DFT results

ordered Hg0.5Cd0.5Se0.5Te0.5 in Fmm2 by r²SCAN => energy relative to the P-4m2 ordering -0.637 meV atom⁻¹
ordered NiS0.5Se0.5 in I-4m2 by HSE (remark: doubtful: it includes the strain energy of another functional's geometry) => energy relative to the P-4m2 ordering 12.11 meV atom⁻¹
ordered AlAs0.75Sb0.25 in I212121 by LDA (remark: doubtful: it includes the strain energy of another functional's geometry) => energy relative to the P-4m2 ordering -3.664 meV atom⁻¹
Cs2BaCdAs2 in I4mm by B1WC (remark: doubtful: it includes the strain energy of another functional's geometry) => energy relative to the P-4m2 ordering 11.52 meV atom⁻¹